orthorhombic GdRe4Si2 (Pnnm, orthorhombic), 155Gd Mössbauer spectrum by r2SCAN -> isomer shift against a source in SmPd3 (Gd) 0.50 mm/s, quadrupole coupling (Gd) -2.19 mm/s, field gradient Vzz (Gd) -4.97 ×10²¹ V/m², field gradient's asymmetry (Gd) 0.96
cubic Gd3CCl3 (I4132, cubic), 155Gd Mössbauer spectrum by r2SCAN -> isomer shift against a source in SmPd3 (Gd) 0.54 mm/s
cubic Rb2KGdCl6 (Fm-3m, cubic), 155Gd Mössbauer spectrum by r2SCAN+rVV10 -> isomer shift against a source in SmPd3 (Gd) 0.49 mm/s, quadrupole coupling (Gd) 0.00 mm/s
monoclinic Gd2Co3Ge5 (C2/c, monoclinic), 155Gd Mössbauer spectrum by r2SCAN -> isomer shift against a source in SmPd3 (Gd) 0.59 mm/s, quadrupole coupling (Gd) -1.33 mm/s, field gradient Vzz (Gd) -3.03 ×10²¹ V/m², field gradient's asymmetry (Gd) 0.64
cubic Gd3Au3Bi4 (I-43d, cubic), 155Gd Mössbauer spectrum by r2SCAN+rVV10 -> isomer shift against a source in SmPd3 (Gd) 0.58 mm/s, quadrupole coupling (Gd) 2.01 mm/s, field gradient Vzz (Gd) 4.56 ×10²¹ V/m²
monoclinic Ba4GdPd3O12 (C2/m, monoclinic), 155Gd Mössbauer spectrum by r2SCAN -> isomer shift against a source in SmPd3 (Gd) 0.41 mm/s, quadrupole coupling (Gd) -1.40 mm/s, field gradient Vzz (Gd) -3.18 ×10²¹ V/m², field gradient's asymmetry (Gd) 0.17
hexagonal GdHg3 (P63/mmc, hexagonal), 155Gd Mössbauer spectrum by r2SCAN -> isomer shift against a source in SmPd3 (Gd) 0.58 mm/s, quadrupole coupling (Gd) 1.49 mm/s, field gradient Vzz (Gd) 3.39 ×10²¹ V/m², field gradient's asymmetry (Gd) 0.00
orthorhombic K2GdF5 (Pnma, orthorhombic), 155Gd Mössbauer spectrum by r2SCAN -> isomer shift against a source in SmPd3 (Gd) 0.58 mm/s, quadrupole coupling (Gd) -4.72 mm/s, field gradient Vzz (Gd) -10.7 ×10²¹ V/m², field gradient's asymmetry (Gd) 0.49
monoclinic KGd(CO3)2 (C2/c, monoclinic), 155Gd Mössbauer spectrum by r2SCAN -> isomer shift against a source in SmPd3 (Gd) 0.61 mm/s, quadrupole coupling (Gd) 3.10 mm/s, field gradient Vzz (Gd) 7.05 ×10²¹ V/m², field gradient's asymmetry (Gd) 1
rhombohedral Gd6AmO12 (R-3, rhombohedral), 155Gd Mössbauer spectrum by r2SCAN -> isomer shift against a source in SmPd3 (Gd) 0.53 mm/s, quadrupole coupling (Gd) -9.35 mm/s, field gradient Vzz (Gd) -21.2 ×10²¹ V/m², field gradient's asymmetry (Gd) 0.41
tetragonal GdLuCu2O2Te2 (P4mm, tetragonal), 155Gd Mössbauer spectrum by r2SCAN -> isomer shift against a source in SmPd3 (Gd) 0.54 mm/s, quadrupole coupling (Gd) 6.05 mm/s, field gradient Vzz (Gd) 13.7 ×10²¹ V/m², field gradient's asymmetry (Gd) 0.00
monoclinic NaGd2RuO6 (P21/c, monoclinic), 155Gd Mössbauer spectrum by r2SCAN -> isomer shift against a source in SmPd3 (Gd) 0.55 mm/s, quadrupole coupling (Gd) -7.97 mm/s, field gradient Vzz (Gd) -18.1 ×10²¹ V/m², field gradient's asymmetry (Gd) 0.77
monoclinic GdSbI6 (C2, monoclinic), 155Gd Mössbauer spectrum by r2SCAN+rVV10 -> isomer shift against a source in SmPd3 (Gd) 0.52 mm/s, quadrupole coupling (Gd) 0.27 mm/s, field gradient Vzz (Gd) 0.62 ×10²¹ V/m², field gradient's asymmetry (Gd) 0.60
GdCuSi2 (Cmcm), 155Gd Mössbauer spectrum by r2SCAN -> isomer shift against a source in SmPd3 (Gd) 0.63 mm/s, quadrupole coupling (Gd) 0.12 mm/s, field gradient Vzz (Gd) 0.27 ×10²¹ V/m², field gradient's asymmetry (Gd) 0.78
Ru-1212 (Sr2GdCu2RuO8) (P4/mbm, tetragonal), 155Gd Mössbauer spectrum by r2SCAN -> isomer shift against a source in SmPd3 (Gd) 0.55 mm/s, quadrupole coupling (Gd) -3.03 mm/s, field gradient Vzz (Gd) -6.87 ×10²¹ V/m², field gradient's asymmetry (Gd) 0.21
orthorhombic GdCo2In (Pmma, orthorhombic), 155Gd Mössbauer spectrum by r2SCAN -> isomer shift against a source in SmPd3 (Gd) 0.32 mm/s, quadrupole coupling (Gd) 3.83 mm/s, field gradient Vzz (Gd) 8.71 ×10²¹ V/m², field gradient's asymmetry (Gd) 0.74